First-principles data

Task: estimate the GLLB-SC result for HfSiC2 in P3m1, trigonal.
Answer: me* 0.41 m_e

Q: What does DFT-PBEsol give for wurtzite SiGe in P63mc (+1.2% biaxial strain in the (0001) plane) (remark: doubtful: the gap is so narrow that the bands may be inverted)?
A: The me* is 0.12 m_e.

Q: What does DFT-PBE give for Ga2AlN3 in P3m1, trigonal (+3% (0001) biaxial strain)?
A: The me* is 0.17 m_e.

Task: estimate the DFT (LDA) result for K5Na3S4 in P-43m, cubic.
Answer: me* 0.32 m_e

Q: What does TASK give for stishovite (SiO2) (pressure: 16 GPa)?
A: The me* is 0.50 m_e.
When SiO2 (amorphous) is measured, the electron mass is 0.5 m_e (film, tunnelling effective mass, thermally grown thin oxide, Fowler-Nordheim tunnelling).

Q: What does r2SCAN+D3(BJ) give for berndtite (SnS2) in P-3m1, trigonal (-1% (0001) biaxial strain)?
A: The me* is 0.43 m_e.

Q: What does DFT-PBEsol give for CdTe (-1.5% (110) biaxial strain)?
A: The me* is 0.06 m_e.
Experiment gives unstrained CdTe (F-43m) an electron mass of 0.096 m_e (298 K, density-of-states).

Q: What does DFT-PBE give for B2AlN3 in I-4m2, tetragonal?
A: The me* is 0.44 m_e.

Task: estimate the BLYP+D3(BJ) result for Na2LiSb in P63mc, hexagonal.
Answer: me* 0.13 m_e

Q: What does DFT (LDA) give for zinc blende TiC?
A: The me* is 0.55 m_e.

Q: What does non-SCC DFTB (tight binding) give for w-BN in P63mc (+1.5% shear strain between [11-20] and [0001])?
A: The me* is 0.71 m_e.

Q: What does PW91+SOC give for Al3P2Sb in I-4m2, tetragonal (fixed Ga3P2Sb cell) (remark: doubtful)?
A: The me* is 0.33 m_e.

Q: What does DFT-PBE give for rock salt PbSe (ε = +3.6% along [001], all other strain components zero)?
A: The me* is 0.14 m_e.
In the lab, unstrained PbSe (Fm-3m) shows an electron mass of 0.3 m_e (density-of-states).

Task: estimate the DFT-PBEsol result for B2NP in P-4m2, tetragonal (remark: doubtful).
Answer: me* 0.31 m_e

Task: estimate the DFT-PBE result for GaAs (pressure: 4 GPa).
Answer: me* 0.03 m_e
As measured, GaAs (cubic, F-43m) at ambient pressure has an electron mass of 0.067 m_e (300 K).

Q: What does mBJ give for ScAlN2 in P4/mmm (+3.6% uniaxial strain along [110], other dimensions held)?
A: The me* is 0.40 m_e.